With RPBE ΔSCF on r2SCAN+rVV10 geometries, we obtain for a surface Ru atom (bonded to H and 9 Ru; level with the adsorbate-free surface's top heavy atom; one of 3 alike) beside the adsorbed product of the step H2O → OH* + H* (H2O dissociates at a bond to H) on pristine Ru(0001) (at a coverage of 0.99/nm²) (remark: the product may have lower forms) a BE(Ru 3d5/2) relative to the Fermi edge with single-line experimental calibration of 279.71 eV and a Ru 3d5/2 binding energy shift relative to the substrate peak of -0.29 eV.